Computed values

Compound  Symmetry  Method  Hole mass (along b) [m_e]  Hole mass (at 27° from [101]) [m_e]  Hole mass (at 12° from [10−1]) [m_e]
LiTaSe₃  C2  DFT (r2SCAN)  0.69  1.2  1.9